Calculated properties

MoBr4(g) + 4 SiH3N(CH3)2(g) → MoSi2(s) + 4 HN(CH3)2(g) + 2 SiBr2(g) + 4 H2(g) was studied in CCSD(T) with measured sublimation enthalpies and rev-vdW-DF2's formation energy of the solid, where its ΔH(298 K) of reaction equals -0.77 eV.
Within DFT-HSE06, a vacant O site near the interface of the HfO2/SiO2 stack on the (001) face of Si (interface 2: first SiO2/HfO2 interface, depth in amorphous HfO2: 1.1 Å, nearest neighbors of site: 3 Hf) (remark: one site in one model; a metastable level; not converged with the cell's size; a lower structure may be missing; this method missed its lab check) is found to have an ε(+2/+1) − E_VBM, Si of 1.02 eV, an EC − Et (+2/+1, Si) of 0.10 eV, a (+2/+1) charge transition level above the a-SiO2 VBM of 4.53 eV, a depth of the (+2/+1) defect level below the conduction band edge of amorphous SiO2 of 2.94 eV, a (+2/+1) charge transition level above the a-HfO2 VBM of 4.22 eV and a depth of the (+2/+1) defect level below the conduction band edge of amorphous HfO2 of 1.34 eV.
Within rev-vdW-DF2, the band of the N-C stretch of CH2 bonded to C and N (mixed with the N-C stretch of CH3 bonded to N; rock of CH3 bonded to C; 2 modes per cell) at the reacting site after the step N-H* + Hf(NEtMe)4 → N-Hf(NEtMe)3* + HNEtMe on (0001)-oriented β-Si3N4 with 6.0 NH2 and 6.0 NH surface species per nm² (supercell cross-section 1.5 nm²) (remark: not checked against measurements; the product may have lower forms) is found to have an integrated IR absorption intensity per cell, polarised along the surface normal of 10 km/mol.
V_O in an Mo(110)/m-HfO2(010)/Mo(110) stack (monoclinic HfO2 region, 6.2 Å away from the last atomic plane of the electrode at interface 1, bonded to 3×Hf, 9.4×10¹³ cm⁻²) was studied in DFT-HSE06 (remark: one site in one model; only metastable here; not checked against measurements), where its defect formation energy, EF set by the metal electrode, μ from the total energy of the O2 molecule equals 6.44 eV, its gettering energy of this site's O into interior interstitial sites of the electrode (negative = favorable) equals 5.96 eV and its segregation energy of this site's O to the nearer interface (negative = segregation favored) equals 2.03 eV.
Within DFT (LDA), wurtzite GaN alloyed with In at 8.33% of the cation sites (relaxed lattice parameters and positions (zero stress), one Ga44In4N48 SQS, no configurational averaging) (remark: not checked against measurements) is found to have a longitudinal bulk acoustic wave velocity along the c axis, open circuit of 7.86 km/s.
Within r2SCAN+rVV10, a neutral Sb atom on Si's site in H:Si(110) surface (slab area 1.25 nm² per cell) (remark: this method missed its lab check) is found to have a segregation energy from the sixth atomic layer to the top atomic layer (negative if favourable) of 0.49 eV, a segregation energy from the sixth atomic layer to the second atomic layer (negative if favourable) of 0.09 eV, a segregation energy from the sixth atomic layer to the third atomic layer (negative if favourable) of 0.02 eV, a segregation energy from the sixth atomic layer to the fourth atomic layer (negative if favourable) of -0.01 eV and a segregation energy from the sixth atomic layer to the top atomic layer, with that site's H gone to the gas as ½ H2 (negative if favourable) of -1.17 eV.
Within harmonic transition-state theory on r2SCAN+rVV10//rev-vdW-DF2, the elementary step CH2CHC(O)CHCHC* + O* → CH2CHC(O)CHCC* + OH* on Rh(211) (remark: the same calculation in rev-vdW-DF2 missed its lab check on barriers; the slab's lower magnetic state isn't used) is found to have a log₁₀(k1/s⁻¹), forward step, per site with θ = 1 for each adsorbed reactant, T = 200 °C of 1.3, a log₁₀(k1/s⁻¹), forward step, per site with θ = 1 for each adsorbed reactant, T = 300 °C of 3.4, a log₁₀(k1/s⁻¹), forward step, per site with θ = 1 for each adsorbed reactant, T = 400 °C of 4.9 and a log10 kb (s⁻¹ per site, unit coverages) at 300 °C of 0.9.
Substitutional Ga solute on the C site at a coherent (111) twin boundary in carbon (Fd-3m) (defect charge of -1) was studied in HSE06 on r2SCAN geometries (remark: not checked against measurements), where its segregation energy at the site closest to the fault plane (negative = bound) equals -0.341 eV.
The reaction BCl3 → BCl2* + Cl* on non-crystalline HfO2 with 6.7 surface OH groups per square nanometer (simulation cell cross-section 1.19 nm²) was studied in r2SCAN+rVV10 (remark: one patch of a glass that a learned potential made; other bonds change too), where its qB(reacting Hf, TS) from Bader charge analysis equals 2.70 e, its qB(reacting O, TS) from Bader charge analysis equals -1.56 e, its qB(reacting B, TS) from Bader charge analysis equals 2.19 e and its qB(reacting Cl, TS) from Bader charge analysis equals -0.71 e.
Within binary-encounter-Bethe (BEB) theory on Hartree-Fock orbitals with an ωB97M-V threshold, gaseous P(OMe)3 (name: trimethoxyphosphine) (remark: not checked against measurements) is found to have a total electron-impact ionization cross section at the peak of 15.2 Å² and an E(σ_max) for electron-impact ionization of 84 eV.
Within HSE06 on r2SCAN geometries, an O atom (bonded to 2 In, 1 Ga and 1 Zn; 3.83 Å from the defect) at interstitial H (charge -1; as a hydroxyl; nearest metals Zn at 2.5 Å, Zn at 2.6 Å, Ga at 2.7 Å, Zn at 2.8 Å and Ga at 3.2 Å) in amorphous InGaZnO4 quenched at 3 K/ps (remark: such values missed their lab check; a learned potential made the glass; metals trap two of the electrons, and in HSE06 such forms are almost never as stable as charge +1; includes a lasting rearrangement of the glass; the sign means little, as η is near 1) is found to have a ¹⁷O quadrupolar coupling constant C_Q of 3.86 MHz.
The etch step *RuF5 + *F → RuF6(g) (the Ru is an adatom, and takes F from the terrace) on Ru(0001) bearing 1.0 terrace F per nm² (1.01 nm^2 surface supercell) was studied in r2SCAN+rVV10 (remark: not checked against measurements), where its reaction energy to the most stable adsorbed product state found equals 1.43 eV.
Within DFT-r2SCAN, interstitial Ta (Ta_{i}) diffusion in diamond cubic silicon (Fd-3m) (path: the lowest for long-range travel, charge 0) (remark: a change of spin could lower the barrier; this method missed its lab check) is found to have a migration volume (positive if pressure raises the barrier) of 14.2 Å³, a rate of change of the diffusion barrier with equibiaxial tensile strain in the (001) plane, lowest value over orientations of -140 meV/%, a biaxial strain sensitivity of the activation energy for migration, (001) plane, tension positive, signed maximum over orientations of -91 meV/%, a minimum strain derivative of the migration barrier over orientations, uniaxial stress along [110] (tensile strain positive) of -94 meV/% and a maximum strain derivative of the migration barrier over orientations, uniaxial stress along [110] (tensile strain positive) of -6 meV/%.
Within HSE06 at r2SCAN's lattice, the H_{i}-Sn_{Si} associate in α-quartz silicon dioxide (charge +1, C1 symmetry, local vibrational mode: the highest of 2, mainly a stretch of O-H) (remark: rough, as the stretch pulls hard on its neighbours) is found to have a harmonic vibrational frequency of 3391 1/cm.
An O atom (bonded to 1 In, 1 Ga and 1 Zn; 3.81 Å from the defect) at an O vacancy (charge +2; the missing O was bonded to 1 In and 2 Zn; nearest metals Zn at 2.2 Å, Zn at 2.3 Å, In at 2.4 Å, Zn at 3.1 Å and In at 3.1 Å) in amorphous In-Ga-Zn oxide (In:Ga:Zn = 2:1:3) was studied in LAK on r2SCAN geometries (remark: such values missed their lab check; a learned potential made the glass), where its ¹⁷O quadrupolar coupling constant C_Q equals 4.04 MHz.
Within rev-vdW-DF2, Cl in place of one Si atom in the top plane of the Si-terminated IrSi(011) surface (axes b < a < c, Cl relaxes off the site) (remark: this method missed its lab check on pure metals) is found to have a substitutional formation energy E_f (μ_Cl from gaseous HCl minus 1/2 H2, μ_Si from bulk solid Si) of 1.25 eV.
Within PBE0-D3(BJ)//ωB97X-D3(BJ), the gas-phase ion-pair formation e⁻ + SnMe3(OMe) → SnMe3⁺ + OCH3⁻ + e⁻ (remark: not checked against measurements) is found to have a thermodynamic threshold (T = 0 K) of 8.22 eV.
Within ωB97X-D3(BJ), gaseous Mo(C2H4)(CO)4⁺ (doublet, cation of: tetracarbonyl(ethylene)molybdenum) is found to have a min. Mo-C distance (centre to ligand) of 2.007 Å, a largest Mo–C separation between centre and ligand of 2.352 Å, a narrowest C–Mo–C angle of 88 °, a maximum C-Mo-C angle of 176 °, a smallest C-Mo-C2H4 angle of 92 degrees and a largest C-Mo-C2H4 angle of 172 degrees.
Within ωB97M-V/C-PCM//B3LYP-D4, the aqueous GeF3-OSiH3 + HF reaction (Ge–O cleavage, SiGe oxide cluster model) (associative pathway, 3 additional explicit waters, etchant concentration 1 mol/L) (remark: this method missed its lab check) is found to have an activation free energy at 25 °C (largest rise from the reactants or any earlier minimum) of 47.2 kJ/mol and a common logarithm of the transition-state theory (TST) rate per bond per second in 1 molar etchant at 25 °C of 4.5.
polar orthorhombic (Pca21) Hf0.5Zr0.5O2 with Ti on 12.5% of the cation sites (film orientation (111), 0% biaxial strain, Hf14Zr14Ti4O64 simulation cell, one quasi-random structure) was studied in r2SCAN+rVV10 (remark: not checked against measurements), where its mean static k value at fixed strain equals 27.7, its out-of-plane static relative permittivity of the film, strain-clamped equals 26.7, its average high-frequency dielectric constant ε∞ equals 5.14, its static dielectric constant for E ∥ a (long axis), clamped cell equals 22.9, its low-frequency dielectric constant along [010], clamped cell equals 29.8 and its static dielectric constant along the polar c axis at fixed strain equals 30.3.
polar orthorhombic HfO2 (space group 29) with cation-site La at 6.25% and compensating O vacancies on 1.56% of the O sublattice ((111) film, 0% biaxial strain, Hf30La2O63 SQS cell, single domain, axis 1 = long axis, axis 3 ∥ P (fluorite reference)) was studied in DFT (LDA) (remark: not checked against measurements), where its effective piezoelectric coefficient d33,f of a clamped film along the film normal equals -2.37 pm/V.
Within optB88-vdW//rev-vdW-DF2, MoOI* → MoO* + I* on the Si-terminated Mo3Si(110) surface (remark: this method puts whole depositions too far uphill) is found to have a reaction energy with each species adsorbed separately of 0.56 eV.
Within RPBE//rev-vdW-DF2, Al(CH3)3 on Al/Ni-terminated NiAl(110) with 7.5 preadsorbed CH3 per nm² (cell cross-section 0.94 nm^2) (remark: the same calculation in rev-vdW-DF2 missed its lab check on clean surfaces) is found to have an adsorption energy (negative values indicate binding) of 0.16 eV.
Within ωB97M-V/SMD//B3LYP-D4, the aqueous cleavage of the Si-Ge bond of Si(GeH3)(OH)2-GeH3 (a cluster model of SiGe) by OH⁻ (3 further explicit waters, etchant at 1 mol/L, associative path) (remark: this method missed its lab check; ωB97M-V's barriers for Ge and SiGe are far above those from measured etch rates) is found to have a gas-phase electronic contribution to the activation free energy at 25 °C of 42.0 kJ/mol, an implicit solvation contribution to the free energy barrier at 25 °C of 7.9 kJ/mol, a ZPE contribution to ΔG‡ at 25 °C of -3.9 kJ/mol, a thermal enthalpy component of the free energy barrier at 25 °C of -2.7 kJ/mol and an entropy term (-TΔS) of the free energy barrier at 25 °C of 5.9 kJ/mol.
pyridine adsorbed on bare Mo(110) (coverage 0.89 per nm², intact) was studied in r2SCAN+rVV10, where its shortest C-Mo bond length between adsorbate and surface equals 2.20 Å, its shortest N-Mo bond length between adsorbate and surface equals 2.08 Å, its largest Δd(C-N) on adsorption equals 0.074 Å, its largest change in d(C–C) from the free to the adsorbed molecule equals 0.064 Å and its largest Δd(C-H) on adsorption equals 0.026 Å.
The reaction O-[C3H9Si]* + HfCl4 → O-HfCl3* + [C3H9Si]Cl at a full inhibitor layer of (dimethylamino)trimethylsilane (bound by SiMe3(NMe2) + H* → SiC3H9* + C2H7N; 3.0 per nm²) on monoclinic ZrO2(-111), hydroxylated (4.5 bridging OH per nm²) (simulation cell cross-section 1.33 nm²) was studied in rev-vdW-DF2//r2SCAN+rVV10 (remark: not checked against measurements), where its ΔE, separated reactants → adsorbed products equals -0.34 eV and its E(separated products) − E(separated reactants) equals -0.79 eV.
Within r2SCAN+rVV10, (2,4-dimethylpentadienyl)(ethylcyclopentadienyl)ruthenium adsorbed on a full inhibitor layer of 3-hexyne (bound by hexyne → C6H9* + ½ H2; 2.8 per nm²) on pristine TiN(100) (simulation cell cross-section 1.78 nm²) is found to have a shortest Ru–H distance between the molecule and an inhibitor (Ru in the molecule, H in the inhibitor) of 2.82 Å, a z(Ru, precursor) − z(top heavy atom, undisturbed layer) of 1.6 Å and a net QTAIM (Bader) charge of the adsorbed species of 0.02 e.
solid Al2(C8H5F3NO)2(OtBu)4 (C8H5F3NO has SMILES [O-]C(=Cc1ccccn1)C(F)(F)F) (molecular solid, P21/c, 4 f.u. per primitive cell) was studied in rev-vdW-DF2 (remark: this method missed its lab check on differences between like compounds; this functional's sublimation energies depend on the pseudopotentials), where its electronic energy change on sublimation (no vibrational terms) equals 166.2 kJ/mol, its ΔH_sub(298 K) estimated as ΔE_static − 2RT equals 161.2 kJ/mol, its static sublimation energy without molecular relaxation equals 173.5 kJ/mol and its ΔE_intra (crystal conformation → relaxed gas-phase conformation) equals -7.3 kJ/mol.
the aqueous equilibrium [HfF(OH)3(H2O)2] + HF ⇌ [HfF2(OH)2(H2O)2] + H2O was studied in ωB97M-V/SMD//B3LYP-D4 with no outer waters (remark: not checked against measurements, and ωB97M-V/SMD's mean absolute error on binding constants is 8.1 log units), where its log10(Keq) at T = 25 °C equals 11.2 and its ΔrG° at 25 °C equals -64.0 kJ/mol.
Within CCSD(T)//ωB97X-D3(BJ), gaseous Si(OMe)4 (name: tetramethoxysilane) (remark: not checked against measurements) is found to have an ionization energy without geometry relaxation of 10.69 eV and an ionization energy (adiabatic) of 9.82 eV.
Within transition-state theory on optB88-vdW//r2SCAN+rVV10, MoF6 adsorbed on a full inhibitor layer of acetic acid (bound by AcOH + OH* → C2H3O2* + H2O; 5.4 per nm²) on non-crystalline Al2O3 with 7.2 surface OH groups per square nanometer (1.11 nm² supercell, gas pressure 10 Pa) (remark: not checked against measurements; one patch of a glass that a learned potential made; the reference layer relaxed to a lower form; the slab has a lower form; with estimated vibrations) is found to have a base-10 logarithm of the equilibrium fractional coverage of the intact adsorbate at 400 °C, without reactions of -10.7.
gallium(III) phosphide (F-43m) (tensile axis ∥ [110], all other σij = 0) was studied in DFT-r2SCAN (remark: on a k-mesh that may miss the band edges), where its calculated E_gap (tensile strain = 12.5%) equals 0.55 eV, its calculated E_gap (tensile strain = 15%) equals 0.41 eV, its calculated E_gap (tensile strain = 17.5%) equals 0.30 eV, its calculated E_gap (tensile strain = 20%) equals 0.18 eV, its calculated E_gap (tensile strain = 22.5%) equals 0.00 eV and its calculated E_gap (tensile strain = 25%) equals 0.00 eV.